Calculations on Lu2PtN2 (I4/mmm, #139) with HSE06 yield a calculated Eg of 0.00 eV.
With an optimally tuned hybrid with spin-orbit coupling, we obtain for AgAsO3 (C2/c, #15) a calculated Eg of 3.98 eV.
With HSE06 with spin-orbit coupling, we obtain for Pb5Bi4 (P21/m, #11) a calculated Eg of 0.00 eV.
Calculations on Lu12Y11MoO26(O2)11 (Cm, #8) with HSE06 yield a calculated Eg of 2.34 eV.